Computed values

At the transition-state theory on rev-vdW-DF2//r2SCAN+rVV10 level, the reaction GeH3SiH3(g) → GeH3* + SiH3* (dissociative adsorption) at two bonded surface atoms (bare Si and bare Si) on otherwise H-covered Si(110) (1.25 nm² cell) (remark: r2SCAN+rVV10 missed its lab check on barriers; a lower path may exist) shows a log10 of the reaction rate per free site (s⁻¹) from the gas phase at 1 Torr and 400 °C of 0.2, a log10 of the reaction rate per free site (s⁻¹) from the gas phase at 1 Torr and 600 °C of 0.5, a log10 of the reaction rate per free site (s⁻¹) from the gas phase at 1 Torr and 800 °C of 0.7, a log10 of the reaction rate per free site (s⁻¹) from the gas phase at 1 Torr and 1000 °C of 0.9, a log_10 k(400 °C) for barrier crossing by the adsorbed reactant (k in s⁻¹) of 7.7 and a log_10 k(600 °C) for barrier crossing by the adsorbed reactant (k in s⁻¹) of 8.8.

According to transition-state theory on ωB97M-V//r2SCAN+rVV10, the etch step (*O)3Si(OH) + FNO(g) → (*O)3SiF + OH(NO)(g) (FNO replacing OH) on amorphous SiO2 with an OH coverage of 4.1 nm⁻² (starting geometry around one Si atom: Si-O bonds of 1.59, 1.61, 1.64 and 1.65 Å, in a cell of 1.45 nm²) (remark: r2SCAN+rVV10 missed its lab check on barriers; a lower path may exist; one patch of a glass that a learned potential made; one site of one small amorphous model; the saddle may be that of another motion; the surface is metastable, as it has a lower form) has a log10 of the reaction rate per free site (s⁻¹) from the gas at 1 Torr and 25 °C of -4.8, a log10 of the reaction rate per free site (s⁻¹) from the gas at 1 Torr and 250 °C of -2.6, a log10 of the reaction rate per free site (s⁻¹) from the gas at 1 Torr and 600 °C of -1.2, a base-10 logarithm of the forward rate constant in s⁻¹ at 25 °C, with the adsorbed state as the initial state of -0.2, a base-10 logarithm of the forward rate constant in s⁻¹ at 250 °C, with the adsorbed state as the initial state of 4.7 and a base-10 logarithm of the forward rate constant in s⁻¹ at 600 °C, with the adsorbed state as the initial state of 7.3.

At the transition-state theory on HSE06-D3(BJ)//r2SCAN+rVV10 level, the reaction SiH3Cl(g) → SiH3* + Cl* (dissociative adsorption) at the two atoms of one dimer (bare Ge and bare Ge) on otherwise H-saturated Si(001)(2×1) (periodic surface cell, 2.36 nm²) (remark: r2SCAN+rVV10 missed its lab check on barriers) shows a log10 of the reaction rate per free site in s⁻¹ from the gas at 1 Torr and 400 °C of 2.4, a log10 of the reaction rate per free site in s⁻¹ from the gas at 1 Torr and 600 °C of 2.4, a log10 of the reaction rate per free site in s⁻¹ from the gas at 1 Torr and 800 °C of 2.4, a log10 of the reaction rate per free site in s⁻¹ from the gas at 1 Torr and 1000 °C of 2.4, a base-10 logarithm of the rate constant (s⁻¹) at 400 °C, with the adsorbed state as the initial state of 9.0 and a base-10 logarithm of the rate constant (s⁻¹) at 600 °C, with the adsorbed state as the initial state of 9.7.